First-principles data

[DFT-PBEsol] Cs2TiBr4Cl2 (I4/mmm): conduction-band effective mass = 1.74 m₀
[DFT-r2SCAN] ordered Cd0.75Zn0.25Te (Pmm2): conduction-band effective mass = 0.10 m₀
[optB88-vdW] Rb4TeSeS4 (Cm): conduction-band effective mass = 0.61 m₀
[DFT-r2SCAN] Rb2BeO2 (Ibam): conduction-band effective mass = 0.47 m₀
[mTASK] ordered Mg2Ge0.5Sn0.5 (R-3m): conduction-band effective mass = 0.23 m₀
[DFT-PBEsol] Ga5AlP4Sb2 (Pmm2): conduction-band effective mass = 0.11 m₀
[r2SCAN+D3(BJ)] CsCa4P2As (P4/mmm): conduction-band effective mass = 0.61 m₀
[rSCAN] Rb2AuI (Fm-3m): conduction-band effective mass = 0.49 m₀
[LDA (VWN)] ordered Mg0.5Zn0.5Hf0.5Ti0.5N2 (P2/m): conduction-band effective mass = 0.49 m₀
[DFT-r2SCAN] BaPbTe2 (R-3m): conduction-band effective mass = 0.24 m₀
[EV93] RbVCl6 (F-43m) (remark: doubtful): conduction-band effective mass = 2.89 m₀
[r2SCAN+SOC] Cd2Pb2STe3 (P3m1) (remark: doubtful): conduction-band effective mass = 0.38 m₀
[DFT-r2SCAN] Sc2AlF9 (P-3m1) (remark: doubtful): conduction-band effective mass = 3.51 m₀
[DFT (LDA)] BiAlSb2S6 (R3m) (remark: doubtful: the gap is so narrow that the bands may be inverted): conduction-band effective mass = 0.24 m₀
[DFT-PBEsol] ordered Sr0.5Ca0.5BiO3 (R3): conduction-band effective mass = 2.00 m₀
[MGGAC] AuPS2 (Cm) (remark: doubtful): conduction-band effective mass = 0.45 m₀
[GFN1-xTB (tight binding)] BeCu2I4 (I-42m): conduction-band effective mass = 0.17 m₀
[DFT-r2SCAN] In3AlP2Sb2 (Cm): conduction-band effective mass = 0.07 m₀
[DFT-PBEsol] BaCaBiTaO6 (Cm): conduction-band effective mass = 0.70 m₀
[revTPSS] ordered AlP0.75As0.25 (P-4m2): conduction-band effective mass = 0.30 m₀
[DFT-r2SCAN] ScTiNO2 (I212121): conduction-band effective mass = 0.73 m₀
[r2SCAN+D3(BJ)] Au2SiS3 (Cmc21): conduction-band effective mass = 0.42 m₀
[TASK] ordered AlAs0.5Sb0.5 (Pmn21): conduction-band effective mass = 0.33 m₀
[DFT-PBEsol] NaLiCdO2 (C2/m): conduction-band effective mass = 0.31 m₀
[DFT-PBEsol] InGa2PAs2 (Cm): conduction-band effective mass = 0.03 m₀
[r2SCAN+SOC] MgCaTe2 (P4/mmm): conduction-band effective mass = 0.23 m₀
[DFT-HSE06] MgHg3S2Se2 (R3m): conduction-band effective mass = 0.06 m₀
[HISS] MgHg4Se5 (I-4m2): conduction-band effective mass = 0.07 m₀
[r2SCAN+rVV10] AuZrAsO5 (C2/c): conduction-band effective mass = 0.64 m₀
[DFT-PBEsol] LuCuOTe (P4/nmm): conduction-band effective mass = 0.95 m₀
[DFT-HSE06] ordered Ga0.75Al0.25As0.75Sb0.25 (R3m): conduction-band effective mass = 0.07 m₀
[DFT-r2SCAN] CdLuNO (Pmma): conduction-band effective mass = 0.25 m₀